Task: estimate the r2SCAN+U result for V₃CuY₄O₁₆ (C222, No. 21).
Answer: calculated band gap 0.00 eV